First-principles data

compound	symmetry	case	experiment	functional	remark	total magnetic moment per atom [μB/atom]
RuNiCu2	Cm	-	-	LDA	-	0.00
MgCr2O4	Fd-3m	on the lattice of MgTi2O4	-	HSE06	-	0.86
VTaO₄	Cmmm, no. 65	on the lattice of TaNbO4	-	PBE	-	0.31
MnBr₂	P3̄m1, no. 164	on the lattice of CoBr2	-	vdW-DF2	-	1.67
Pt₃VSe₈	P2/m, no. 10	-	-	r²SCAN	-	0.14
Co₃Hg₃B₄O₁₂	R3, no. 146	-	-	r²SCAN	-	0.14
La3Mn2O7	Cmcm	-	-	r²SCAN	-	0.75
CrTi₂N₃	C2/m, no. 12	+3% shear strain between [010] and [001]	-	PBEsol	-	0.21
Co₂BaSbAsO₈	R3, no. 146	on the lattice of BaCo2AsPO8	-	revPBE	-	0.46
Co₂PdFe	I4/mmm, no. 139	on the lattice of FePdPt2	-	PBEsol	-	1.72
MnS₂	Fd3̄m, no. 227	-	-	PBE+rVV10L	-	0.98
Li2NiMn3O8	R-3m	-1% biaxial strain in the (0001) plane	unstrained LiNi0.5Mn1.5O4 (alloy, spinel): saturation moment per atom = 0.469 μB (4.2 K)	PBE	not the ground state	0.78
Co₂BiTiO₆	R3, no. 146	-	-	r²SCAN	-	0.04
SnMnCu₂O₄	Pmn2₁, no. 31	-	-	PBE+U	-	0.62
VTi₂WO₈	C222, no. 21	+2.4% uniaxial strain along [010]	-	SCAN	-	0.24
Ni₇BiO₁₂	Cm, no. 8	-	-	r²SCAN	-	0.35
NiMnP	P6̄2m, no. 189	+3% biaxial strain in the (0001) plane	-	RPBE	-	0.75
CuGeO₂	Cm, no. 8	-	-	rev-vdW-DF2	-	0.10
alpha-NaMnO2	C2/m	-	-	rSCAN	-	0.00
CoFeCr₂O₆	R3, no. 146	-1% biaxial strain in the (11-20) plane	-	PBEsol	-	1.03
VBaSi₂O₇	Cmcm, no. 63	-	-	PBE+U	-	0.09
La2NiMnS6	Fm-3m	at 2.5 GPa	-	PBEsol	-	0.34
NiMn₂Rb₃F₉	P6₃/mmc, no. 194	-	-	PBE+U	-	0.00
CrTa₂N₃	Immm, no. 71	-	-	LDA	-	0.39